First-principles data

Cs3In10Sb7 (Cc), temperature: 300 by r2SCAN+rVV10 => Γ_4ph/Γ_total of heat-carrying phonons at 300 K (r2SCAN, BTE) 17.1 %, r2SCAN BTE mean free path Λ_50 at 50% thermal conductivity accumulation at 300 K 10.6 nm